Compound, Space group, System, Theory, Remark, Surface energy σ [J/m2]
(100) ordered Cd0.6Zn0.4S surface, "Imm2, #44", film 4.0 angstroms in thickness, DFT-LDA, doubtful: it includes the strain energy of another functional's geometry, 0.54
Ni7Si3, C2/m, "(100) surface, 6.0 Å film", PET-OMat-S (machine-learned potential), -, 2.00
(10-10) Al3PdSc3Si2 surface, "P-62m, #189", film 22.8 angstroms in thickness, MS0, doubtful: it includes the strain energy of another functional's geometry, 1.32
Rh3Sn, I4/mmm, "(100) surface, 4.0 Å film", DFT (PBEsol), -, 2.03
(001) Co6CuTi5 surface, "Immm, #71", film 12.1 angstroms in thickness, r2SCAN meta-GGA, -, 2.32
Ta5Ru, P4/mmm, "(110) surface, 11.3 Å film", HSEsol+SOC, doubtful: it includes the strain energy of another functional's geometry, 3.03
(110) GaRhRuZr surface, "F-43m, #216", film 4.4 angstroms in thickness, SCAN+rVV10, doubtful: it includes the strain energy of another functional's geometry, 2.21
(100) NaO surface, "Immm, #71", film 12.5 angstroms in thickness, vdW-DF-C09, -, 0.83
Fe5Pt2PdNi2, Pmmm, "(110) surface, 6.4 Å film", HSE12s, doubtful: it includes the strain energy of another functional's geometry, 1.48
(001) SeTi2 surface, "C2/m, #12", film 9.1 angstroms in thickness, DFT (PBEsol), -, 0.73
(010) I2PdSe surface, "P-1, #2", film 19.0 angstroms in thickness, DFT-LDA, doubtful: it includes the strain energy of another functional's geometry, 0.54
(010) AlGa2InO6 surface, "C2/c, #15", film 9.0 angstroms in thickness, r²SCAN+rVV10, doubtful: it includes the strain energy of another functional's geometry, 1.54